First-principles data

compound & symmetry & functional & net moment [μB per atom] \\
\hline
Mn9S8 & Fm-3m & DFT (r2SCAN) & 0.0 \\